Within r2SCAN-D4//ωB97X-D3(BJ), the gas-phase ion-pair formation e⁻ + InBr3(PMe3) → InBr2(PMe3)⁺ + Br⁻ + e⁻ (remark: not checked against measurements) is found to have a 0 K thermochemical threshold energy of 6.41 eV. the gas-phase electron-impact dissociative ionization CoCl3 + e⁻ → Cl⁺ + CoCl2 + 2e⁻ was studied in r2SCAN-D4//ωB97X-D3(BJ) (remark: not checked against measurements), where its 0 K thermochemical threshold energy equals 15.56 eV. the gas-phase dissociative electron attachment e⁻ + SbH(NHMe)2 → Sb(NHMe)2 + H⁻ was studied in r2SCAN-D4//ωB97X-D3(BJ) (remark: not checked against measurements), where its 0 K thermochemical threshold energy equals 1.96 eV. Within r2SCAN-D4//ωB97X-D3(BJ), the gas-phase dissociative electron attachment e⁻ + Ge(NH2)2 → Ge(NH2) + NH2⁻ (remark: not checked against measurements) is found to have a 0 K thermochemical threshold energy of 2.91 eV. Within r2SCAN-D4//ωB97X-D3(BJ), the gas-phase ion-pair formation e⁻ + MoCp(NH2)2 → MoCp(NH2)⁺ + NH2⁻ + e⁻ (remark: not checked against measurements; a ground state's spin is unsure) is found to have a 0 K thermochemical threshold energy of 8.52 eV. Within ωB97M-V//ωB97X-D3(BJ), the gas-phase ion-pair formation e⁻ + Ru(acac)(CO)2 → Ru(acac)(CO)⁻ + CO⁺ + e⁻ (acac: acetylacetonato) (remark: not checked against measurements; a ground state's spin is unsure) is found to have a 0 K thermochemical threshold energy of 15.22 eV. Within PBE0-D3(BJ)//ωB97X-D3(BJ), the gas-phase ion-pair formation e⁻ + TiCl3(NHMe) → TiCl3⁻ + NHMe⁺ (rearranged) + e⁻ (remark: not checked against measurements) is found to have a 0 K thermochemical threshold energy of 7.20 eV. the gas-phase dissociative ionization e⁻ + RuCp(SiH3)(CO) → RuCp(SiH3) + CO⁺ + 2 e⁻ was studied in r2SCAN-D4//ωB97X-D3(BJ) (remark: not checked against measurements), where its 0 K thermochemical threshold energy equals 17.02 eV.